First-principles data

WC gives a Hᵢ⁰ center in ordered SnS₁.₅Se₀.₅ (Ima2) (simulation box of 24 atoms) a calculated largest eigenvalue gap in the neighborhood of the Fermi level of 0.537 eV and a calculated energy gap between occupied and unoccupied states of 0.000 eV.

r2SCAN predicts that a V_N⁰ center in rock salt scandium mononitride (supercell of 32 atoms, under scandium-rich conditions) has a formation energy E_f of -0.4 eV.